Calculated properties

formula	system	method	remark	nuclear quadrupole coupling constant C_Q of ¹⁷O [MHz]	ηQ
a-InGaZnO₄ at a low density of 5.24 g/cm³	O atom (bonded to 2 Ga and 1 Zn; 1.96 Å from the defect) at interstitial H (charge -1; as a hydroxyl; nearest metals Ga at 2.5 Å, Ga at 2.7 Å, In at 2.7 Å, Ga at 3.3 Å and Zn at 3.3 Å)	r2SCAN	such values missed their lab check; a learned potential made the glass; metals trap two of the electrons, and in HSE06 such forms are almost never as stable as charge +1; includes a lasting rearrangement of the glass	-3.82	0.64